{"compound": "substitutional P atom in the top layer of Al(111)", "method": "r2SCAN+rVV10 on rescaled rev-vdW-DF2 geometries", "remark": "the same calculation in rev-vdW-DF2 missed its lab check on pure metals", "substitution energy (P taken from gaseous PH3 minus 3/2 H2, Al returned to solid Al) [eV]": 0.06, "segregation energy (from the like site 4.7 Å deep, negative if this site is favored) [eV]": -0.41}
{"compound": "Ti in place of one Si atom 2.1 Å below the Ru/Si-terminated CsCl-type RuSi(110) surface", "method": "RPBE on rescaled rev-vdW-DF2 geometries", "remark": "the same calculation in rev-vdW-DF2 missed its lab check on pure metals", "substitution energy (Ti taken from solid Ti, Si returned to solid Si) [eV]": -0.99, "segregation energy (from the like site 4.2 Å deep, negative if this site is favored) [eV]": -0.13}
{"compound": "Ga_Co defect 0.9 Å beneath the Co/Si-terminated (100) surface of CoSi", "system": "Ga relaxes off the site", "method": "BEEF-vdW on rescaled rev-vdW-DF2 geometries", "remark": "the same calculation in rev-vdW-DF2 missed its lab check on pure metals; the clean slab may be magnetic", "substitution energy (Ga taken from gaseous GaH3 minus 3/2 H2, Co returned to ferromagnetic solid Co) [eV]": -0.59}
{"compound": "substitutional Sb at a lattice site 0.7 Å below the stepped Mo(321) surface", "method": "RPBE on rescaled rev-vdW-DF2 geometries", "remark": "the same calculation in rev-vdW-DF2 missed its lab check on pure metals", "substitution energy (Sb taken from gaseous SbH3 minus 3/2 H2, Mo returned to solid Mo) [eV]": -2.50, "segregation energy (from the like site 4.0 Å deep, negative if this site is favored) [eV]": -2.42}